Calculated properties

crystal; space group; system; functional; remark; highest Γ-point phonon frequency [cm^-1]
H₄MgZnO₄; C2/m, No. 12; -0.75% uniaxial strain along [010]; PET-OMat-S+D3(BJ) (machine-learned potential); without LO-TO splitting; 3745
InGaAsSb; R3m, No. 160; -; PW91; without LO-TO splitting; 230